[r²SCAN] PaCu2K2S4 (space group C2/m): electron m* (∥ b) = 1.8 m0, electron m* (∥ a) = 2.2 m0